First-principles data

Compound & Space group & Method & Result \\
\hline
AcSi & Cmcm, #63 & r2SCAN+rVV10 & volumetric mass density 7.44 g cm⁻³; energy relative to competing phases -20 meV per atom; E_coh 5.00 eV atom⁻¹; density of states at the Fermi energy 0.71 per eV per atom \\
MoTeO₆ & P2₁/c, #14 & r2SCAN+U & volumetric mass density 5.43 g cm⁻³; energy relative to competing phases 27 meV per atom \\
CsNaCdTe₂ & Cccm, #66 & r2SCAN+rVV10 & volumetric mass density 4.74 g cm⁻³; E_coh 2.66 eV atom⁻¹ \\
Cr8Mn & I4/mmm & DFT-PBEsol & volumetric mass density 7.82 g cm⁻³; energy relative to competing phases 14 meV per atom; density of states at the Fermi energy 0.55 per eV per atom \\